Calculated properties

compound & system & theory & remark & result \\
\hline
amorphous oxide of In and Zn in the atomic ratio 2:1 & O atom (bonded to 4 In; 3.88 Å from the defect) at interstitial H (charge -1; as a hydroxyl; nearest metals In at 2.4 Å, In at 2.6 Å, Zn at 2.7 Å, Zn at 2.7 Å and In at 2.8 Å) & DFT (r2SCAN) & such values missed their lab check; a learned potential made the glass; it may ionize in a larger cell; metals trap two of the electrons, and in HSE06 such forms are almost never as stable as charge +1 & ¹⁷O C_Q 1.78 MHz; EFG tensor asymmetry 0.61 \\
amorphous oxide of Ga and Zn in the atomic ratio 1:1 & O atom (bonded to 1 Ga and 2 Zn; to 1 Ga and 3 Zn without the defect; 2.81 Å from the defect) at an O vacancy (charge 0; the missing O was bonded to 2 Ga and 1 Zn; nearest metals Zn at 1.4 Å, Ga at 1.7 Å, Ga at 3.0 Å, Ga at 3.1 Å and Ga at 3.4 Å) & LAK on r2SCAN geometries & such values missed their lab check; a learned potential made the glass & ¹⁷O C_Q -2.84 MHz \\
amorphous InGaZnO₄ quenched at 3 K/ps & O atom (bonded to 1 In, 1 Ga and 1 Zn; 2.51 Å from the defect) at an O vacancy holding two H (charge +2; as one H on metal and a hydroxyl; the missing O was bonded to 2 In and 2 Zn; nearest metals In at 2.1 Å, In at 2.1 Å, Zn at 2.2 Å, Zn at 2.5 Å and Ga at 3.4 Å) & LAK on r2SCAN geometries & such values missed their lab check; a learned potential made the glass & ¹⁷O C_Q 4.21 MHz \\
amorphous In-Ga-Zn oxide (In:Ga:Zn = 3:1:1) & O atom (bonded to 1 In and 2 Ga at 1.85 to 2.12 Å), defect-free, quenched sample 5 & r2SCAN with semicore states & such values missed their lab check; a learned potential made the glass & ¹⁷O C_Q 4.62 MHz \\
amorphous oxide of In and Zn in the atomic ratio 1:5 & O atom (bonded to 1 In and 3 Zn at 1.94 to 2.13 Å), quenched structure 4, no defects & LAK on r2SCAN geometries & such values missed their lab check; a learned potential made the glass & ¹⁷O C_Q 1.72 MHz \\
amorphous oxide with a metal composition of In:Ga:Zn = 2:3:1 & O atom (bonded to 1 In, 1 Ga and 2 Zn; 2.87 Å from the defect) at an O vacancy holding two H (charge +2; as one H on metal and a hydroxyl; the missing O was bonded to 1 In and 2 Ga; nearest metals Ga at 1.9 Å, In at 2.1 Å, Ga at 2.5 Å, In at 3.1 Å and Ga at 3.5 Å) & LAK on r2SCAN geometries & such values missed their lab check; a learned potential made the glass & ¹⁷O C_Q -1.59 MHz \\
amorphous Ga-Zn oxide (Ga:Zn = 1:2) & O atom (bonded to 4 Zn; 2.89 Å from the defect) at an O vacancy (charge 0; the missing O was bonded to 1 Ga and 3 Zn; nearest metals Zn at 1.4 Å, Ga at 1.7 Å, Zn at 2.5 Å, Zn at 2.7 Å and Zn at 2.8 Å) & DFT (r2SCAN) & such values missed their lab check; a learned potential made the glass; the sign means little, as η is near 1 & ¹⁷O C_Q -2.74 MHz; EFG tensor asymmetry 0.97 \\
amorphous oxide of Ga and Zn in the atomic ratio 1:5 & O atom (bonded to 1 Ga and 2 Zn; 2.79 Å from the defect) at an O vacancy (charge 0; the missing O was bonded to 4 Zn; nearest metals Zn at 1.5 Å, Zn at 1.8 Å, Zn at 1.9 Å, Zn at 2.5 Å and Zn at 3.3 Å) & HSE06 on r2SCAN geometries & such values missed their lab check; a learned potential made the glass & ¹⁷O C_Q 5.84 MHz \\